Calculated properties

Within DFT (r2SCAN), AlN (P63mc) with S on 6.25% of the N sites (3.0×10²¹ cm⁻³) (periodic array of neutral dopants, at the undoped r2SCAN lattice, no spin-orbit coupling) (remark: not checked against measurements; the conduction band edge is ill-defined) is found to have an energy shift of the lowest minority-spin split CBM level relative to the undoped host of -0.364 eV, a spectral weight w of the lowest-lying sublevel of the minority-spin conduction-band edge of 58 %, a dopant-induced shift ΔE of the second-lowest sublevel of the minority-spin conduction-band edge of 0.648 eV and a minority-spin spectral weight of the second-lowest level of the split conduction band edge of 31 %.
Within TASK on r2SCAN geometries, AlAs (F-43m) with O replacing 1.56% of the As atoms (3.4×10²⁰ cm⁻³) (periodically repeated neutral impurity with 3m point symmetry, at the pure host's r2SCAN lattice constants, SOC not included) (remark: not checked against measurements) is found to have an energy shift of the lowest minority-spin split CBM level relative to the undoped host of -0.211 eV, a spectral weight w of the lowest-lying sublevel of the minority-spin conduction-band edge of 15 %, a dopant-induced shift ΔE of the second-lowest sublevel of the minority-spin conduction-band edge of 0.015 eV, a minority-spin spectral weight of the second-lowest level of the split conduction band edge of 66 %, a minority-spin shift of the third-lowest conduction-band-edge sublevel upon doping of 0.220 eV and a spectral weight of the third-lowest CBM-derived level (minority spin) of 18 %.
Within TASK on r2SCAN geometries, 4H-SiC (P63mc) doped with magnesium to 1.3×10²¹ cm⁻³ (2.78% of the carbon sites) (periodic array of neutral dopants, site beside 4 Si (quasi-cubic), at the undoped r2SCAN lattice, site symmetry 1, no spin-orbit coupling) (remark: not checked against measurements; another form is close in energy, and other methods may prefer it) is found to have a change in energy on doping of the lowest level arising from the conduction band edge splitting of -1.117 eV, a spectral weight of the lowest level of the split conduction band edge of 15 %, an energy shift on doping of the second-lowest component of the split conduction band minimum of -0.109 eV, a spectral weight of the second-lowest CBM-derived level of 9 %, a doping-induced shift of the third-lowest CBM sublevel of 0.036 eV and a percentage spectral weight of the third-lowest split CBM level of 51 %.
Sb-doped 2H-MoS2 (P63/mmc, 6.25% of S sites substituted, 2.3×10²¹ cm⁻³) (layered bulk crystal, periodic neutral dopants, pristine r2SCAN+rVV10 cell, no SOC) was studied in LAK on r2SCAN+rVV10 geometries (remark: not checked against measurements; its carriers are neither clearly free nor bound), where its energy shift of the lowest minority-spin split CBM level relative to the undoped host equals -0.006 eV, its spectral weight w of the lowest-lying sublevel of the minority-spin conduction-band edge equals 58 %, its dopant-induced shift ΔE of the second-lowest sublevel of the minority-spin conduction-band edge equals 0.034 eV, its minority-spin spectral weight of the second-lowest level of the split conduction band edge equals 14 %, its minority-spin shift of the third-lowest conduction-band-edge sublevel upon doping equals 0.134 eV and its spectral weight of the third-lowest CBM-derived level (minority spin) equals 17 %.
4H-SiC (P63mc) with O on 1.56% of the Si sites (7.6×10²⁰ cm⁻³) (periodic array of neutral dopants, site beside 4 C (hexagonal), at the undoped r2SCAN lattice, site symmetry m, no spin-orbit coupling) was studied in HSE06 on r2SCAN geometries (remark: not checked against measurements; another form is close in energy, and other methods may prefer it), where its energy shift of the lowest minority-spin split CBM level relative to the undoped host equals -0.009 eV, its spectral weight w of the lowest-lying sublevel of the minority-spin conduction-band edge equals 26 %, its dopant-induced shift ΔE of the second-lowest sublevel of the minority-spin conduction-band edge equals 0.074 eV and its minority-spin spectral weight of the second-lowest level of the split conduction band edge equals 52 %.
Within DFT (r2SCAN), substitutionally W-doped Zn2SnO4 (P4122) (25% of Sn sites, 3.1×10²¹ cm⁻³) (periodic dopants in charge state q = 0, undoped lattice parameters from r2SCAN, w/o SOC) (remark: not checked against measurements; dopant states pin the Fermi level, so the carrier count is an estimate) is found to have a doping-induced shift of the lowest majority-spin CBM sublevel of 0.145 eV, a spectral weight of the lowest CBM-derived majority-spin level of 75 %, a doping-induced shift of the second-lowest majority-spin CBM sublevel of 0.444 eV and a spectral weight of the second-lowest CBM-derived level (majority spin) of 18 %.
Within DFT (r2SCAN), AlP (F-43m) with S on 6.25% of the P sites (1.5×10²¹ cm⁻³) (periodic array of neutral dopants, at the undoped r2SCAN lattice, no spin-orbit coupling) (remark: not checked against measurements) is found to have a change in energy on doping of the lowest level arising from the conduction band edge splitting of -0.193 eV, a spectral weight of the lowest level of the split conduction band edge of 33 %, an energy shift on doping of the second-lowest component of the split conduction band minimum of 0.000 eV and a spectral weight of the second-lowest CBM-derived level of 67 %.
InSb (F-43m) with Si replacing 3.12% of the In atoms (4.5×10²⁰ cm⁻³) (regular array of uncharged dopant atoms, r2SCAN+rVV10-optimized cell of the undoped host, spin-orbit effects omitted) was studied in LAK on r2SCAN geometries (remark: not checked against measurements), where its change in energy on doping of the lowest level arising from the conduction band edge splitting equals -0.170 eV, its spectral weight of the lowest level of the split conduction band edge equals 86 %, its energy shift on doping of the second-lowest component of the split conduction band minimum equals 0.416 eV and its spectral weight of the second-lowest CBM-derived level equals 11 %.